Computed values

compound & symmetry & method & result \\
\hline
Hf$_{2}$PtCu & P2$_{1}$/m & DFT-r2SCAN & plasma frequency 3.05 eV; rms Fermi velocity 3.34 ×10⁵ m/s; resistivity times mean free path 19.0 ×10⁻¹⁶ Ω m²; lowest plasma frequency 2.58 eV; highest plasma frequency 3.49 eV; resistivity times mean free path along best axis 15.7 ×10⁻¹⁶ Ω m² \\
SrPt$_{2}$Si & P6$_{2}$22 & DFT-r2SCAN & plasma frequency 2.74 eV; rms Fermi velocity 3.83 ×10⁵ m/s; resistivity times mean free path 27.2 ×10⁻¹⁶ Ω m²; lowest plasma frequency 2.73 eV; highest plasma frequency 2.76 eV; resistivity times mean free path along best axis 25.2 ×10⁻¹⁶ Ω m² \\
ordered Hf$_{0.25}$Zr$_{0.75}$As$_{0.5}$P$_{0.5}$ & P3m1 & DFT-r2SCAN & plasma frequency 3.00 eV; rms Fermi velocity 5.07 ×10⁵ m/s; resistivity times mean free path 30.1 ×10⁻¹⁶ Ω m²; lowest plasma frequency 2.32 eV; highest plasma frequency 3.29 eV; resistivity times mean free path along best axis 25.9 ×10⁻¹⁶ Ω m² \\
Cu$_{2}$Au$_{3}$Ge & P4/mmm & DFT-r2SCAN & plasma frequency 6.74 eV; rms Fermi velocity 10.0 ×10⁵ m/s; resistivity times mean free path 11.3 ×10⁻¹⁶ Ω m²; lowest plasma frequency 6.74 eV; highest plasma frequency 6.75 eV; resistivity times mean free path along best axis 10.9 ×10⁻¹⁶ Ω m² \\
Ba$_{2}$Ni$_{4}$Ga$_{3}$Ge & P$\bar{4}$m2 & DFT-r2SCAN & plasma frequency 4.13 eV; rms Fermi velocity 4.46 ×10⁵ m/s; resistivity times mean free path 13.4 ×10⁻¹⁶ Ω m²; lowest plasma frequency 2.40 eV; highest plasma frequency 4.77 eV; resistivity times mean free path along best axis 10.2 ×10⁻¹⁶ Ω m² \\
Ti$_{5}$NbSb$_{2}$ & P$\bar{4}$m2 & DFT-r2SCAN & plasma frequency 2.43 eV; rms Fermi velocity 2.60 ×10⁵ m/s; resistivity times mean free path 23.1 ×10⁻¹⁶ Ω m²; lowest plasma frequency 2.40 eV; highest plasma frequency 2.44 eV; resistivity times mean free path along best axis 22.2 ×10⁻¹⁶ Ω m² \\
ScNi$_{5}$ & F$\bar{4}$3m & DFT-r2SCAN & plasma frequency 3.24 eV; rms Fermi velocity 2.16 ×10⁵ m/s; resistivity times mean free path 12.9 ×10⁻¹⁶ Ω m²; spin polarisation of current 15 % \\
NbFe & Pm$\bar{3}$m & DFT-r2SCAN & plasma frequency 5.85 eV; rms Fermi velocity 4.90 ×10⁵ m/s; resistivity times mean free path 7.55 ×10⁻¹⁶ Ω m²; spin polarisation of current 46 % \\
FeCo$_{2}$ & C2/m & DFT-r2SCAN & plasma frequency 7.23 eV; rms Fermi velocity 5.78 ×10⁵ m/s; resistivity times mean free path 7.28 ×10⁻¹⁶ Ω m²; lowest plasma frequency 7.07 eV; highest plasma frequency 7.48 eV; resistivity times mean free path along best axis 6.63 ×10⁻¹⁶ Ω m² \\
CaRu$_{2}$P$_{2}$ & I4/mmm & DFT-r2SCAN & plasma frequency 4.21 eV; rms Fermi velocity 6.63 ×10⁵ m/s; resistivity times mean free path 18.6 ×10⁻¹⁶ Ω m²; lowest plasma frequency 3.85 eV; highest plasma frequency 4.84 eV; resistivity times mean free path along best axis 14.4 ×10⁻¹⁶ Ω m² \\
Ti3NiRh2GaAl2 & Amm2 & DFT-r2SCAN & plasma frequency 1.42 eV; rms Fermi velocity 2.41 ×10⁵ m/s; resistivity times mean free path 61.4 ×10⁻¹⁶ Ω m²; lowest plasma frequency 0.68 eV; highest plasma frequency 2.27 eV; resistivity times mean free path along best axis 25.0 ×10⁻¹⁶ Ω m² \\
ordered Hf$_{0.25}$Zr$_{0.75}$Mo$_{2}$ & R3m & DFT-r2SCAN & plasma frequency 4.90 eV; rms Fermi velocity 5.83 ×10⁵ m/s; resistivity times mean free path 12.7 ×10⁻¹⁶ Ω m²; lowest plasma frequency 4.63 eV; highest plasma frequency 5.03 eV; resistivity times mean free path along best axis 12.1 ×10⁻¹⁶ Ω m² \\
Au$_{3}$ZrTe$_{4}$ & P$\bar{4}$3m & r2SCAN+rVV10 & plasma frequency 2.66 eV; rms Fermi velocity 3.99 ×10⁵ m/s; resistivity times mean free path 28.8 ×10⁻¹⁶ Ω m² \\
Ag$_{6}$Ga$_{2}$Sn & C2/c & DFT-r2SCAN & plasma frequency 5.07 eV; rms Fermi velocity 8.17 ×10⁵ m/s; resistivity times mean free path 16.7 ×10⁻¹⁶ Ω m²; lowest plasma frequency 4.36 eV; highest plasma frequency 5.76 eV; resistivity times mean free path along best axis 13.9 ×10⁻¹⁶ Ω m² \\
DyRhIn5 & P4/mmm & DFT-r2SCAN & plasma frequency 4.92 eV; rms Fermi velocity 8.34 ×10⁵ m/s; resistivity times mean free path 18.1 ×10⁻¹⁶ Ω m²; lowest plasma frequency 4.09 eV; highest plasma frequency 5.29 eV; resistivity times mean free path along best axis 16.0 ×10⁻¹⁶ Ω m² \\
LaRh$_{2}$Sn & R$\bar{3}$m & DFT-r2SCAN & plasma frequency 4.12 eV; rms Fermi velocity 5.54 ×10⁵ m/s; resistivity times mean free path 17.2 ×10⁻¹⁶ Ω m²; lowest plasma frequency 3.33 eV; highest plasma frequency 4.46 eV; resistivity times mean free path along best axis 14.8 ×10⁻¹⁶ Ω m² \\
VMo5Si2 & P-4m2 & DFT-r2SCAN & plasma frequency 5.16 eV; rms Fermi velocity 5.53 ×10⁵ m/s; resistivity times mean free path 10.4 ×10⁻¹⁶ Ω m²; lowest plasma frequency 4.95 eV; highest plasma frequency 5.27 eV; resistivity times mean free path along best axis 10.1 ×10⁻¹⁶ Ω m² \\
Ca$_{2}$Pd$_{3}$InGa$_{4}$ & P$\bar{4}$m2 & DFT-r2SCAN & plasma frequency 5.21 eV; rms Fermi velocity 6.70 ×10⁵ m/s; resistivity times mean free path 12.4 ×10⁻¹⁶ Ω m²; lowest plasma frequency 3.39 eV; highest plasma frequency 5.92 eV; resistivity times mean free path along best axis 9.66 ×10⁻¹⁶ Ω m² \\
BiCoS$_{2}$ & R$\bar{3}$m & DFT-r2SCAN & plasma frequency 5.16 eV; rms Fermi velocity 12.3 ×10⁵ m/s; resistivity times mean free path 22.9 ×10⁻¹⁶ Ω m²; lowest plasma frequency 1.22 eV; highest plasma frequency 6.26 eV; resistivity times mean free path along best axis 15.6 ×10⁻¹⁶ Ω m² \\
FeCo$_{2}$Pd$_{6}$ & C2/m & DFT-r2SCAN & plasma frequency 5.09 eV; rms Fermi velocity 4.71 ×10⁵ m/s; resistivity times mean free path 12.3 ×10⁻¹⁶ Ω m²; lowest plasma frequency 4.98 eV; highest plasma frequency 5.17 eV; resistivity times mean free path along best axis 11.4 ×10⁻¹⁶ Ω m² \\
MnPdAuIn & F$\bar{4}$3m & DFT-r2SCAN & plasma frequency 7.35 eV; rms Fermi velocity 9.90 ×10⁵ m/s; resistivity times mean free path 9.43 ×10⁻¹⁶ Ω m²; spin polarisation of current 30 % \\
D1a WNi$_{4}$ & - & DFT-r2SCAN & plasma frequency 3.26 eV; rms Fermi velocity 2.28 ×10⁵ m/s; resistivity times mean free path 12.3 ×10⁻¹⁶ Ω m²; lowest plasma frequency 2.86 eV; highest plasma frequency 3.93 eV; resistivity times mean free path along best axis 8.80 ×10⁻¹⁶ Ω m² \\
Y$_{12}$Co$_{5}$Te & Immm & DFT-r2SCAN & plasma frequency 1.41 eV; rms Fermi velocity 1.98 ×10⁵ m/s; resistivity times mean free path 55.7 ×10⁻¹⁶ Ω m²; lowest plasma frequency 0.98 eV; highest plasma frequency 1.78 eV; resistivity times mean free path along best axis 39.1 ×10⁻¹⁶ Ω m² \\
Ta$_{6}$VMo & I4/mmm & DFT-r2SCAN & plasma frequency 4.75 eV; rms Fermi velocity 3.95 ×10⁵ m/s; resistivity times mean free path 9.55 ×10⁻¹⁶ Ω m²; lowest plasma frequency 4.58 eV; highest plasma frequency 5.07 eV; resistivity times mean free path along best axis 8.95 ×10⁻¹⁶ Ω m² \\